| Compound | Symmetry | Case | Method | Remark | Result |
|---|---|---|---|---|---|
| bare Ru(0001) | - | band of the antisymmetric C-H stretch of CH3 bonded to three Ru (2 modes per cell) at the reacting site after the step GaMe3 → GaMe2* + Me*, 1.0 nm² cell | r²SCAN+rVV10 | such values missed their lab check in r2SCAN+rVV10; the product may have lower forms | harmonic wavenumber (intensity-weighted mean) 2848 cm-1; anharmonic wavenumber (Morse estimate) 2704 cm-1; harmonic wavenumber with D in place of H 2101 cm-1 |
| β-phase Si$_3$N$_4$ (0001) surface with areal densities of 6.0 NH$_2$/nm² and 6.0 NH/nm² | - | band of the N-H stretch of weakly hydrogen-bonded NH bonded to Ru and Si (one mode per cell) at the reacting site after the step N-H* + Ru(EtCp)(dmpd) → N-Ru(EtCp)* + Hdmpd (dmpd = 2,4-dimethylpentadienyl), slab model with a cell area of 1.5 nm² | r²SCAN+rVV10 | such values missed their lab check in r2SCAN+rVV10; the product may have lower forms | harmonic wavenumber 3527 cm-1; harmonic wavenumber with D in place of H 2581 cm-1 |
| hydroxylated α-cristobalite SiO$_2$(101) (single silanols, 4.9 OH/nm²) | - | band of the umbrella of CH3 bonded to Si (3 modes per cell) at the reacting site before the step O-SiMe3* + HfCl4 → O-HfCl3* + SiMe3Cl (earlier: SiMe3(NMe2) binds at O-H and loses NMe2 as HNMe2), slab model with a cell area of 1.6 nm² | DFT (PBEsol) | such values missed their lab check in r2SCAN+rVV10 | harmonic wavenumber (intensity-weighted mean) 1216 cm-1 |
| monoclinic HfO$_2$ | P2$_1$/c, #14 | Cu interstitial next to a Si-for-Hf substitution, charge 0, C1 symmetry, local vibrational mode: the 2nd highest of 2, mainly a stretch of O-Si | RPBE at r²SCAN's lattice | its lab check passed, but had no case like this | harmonic wavenumber 888 cm-1 |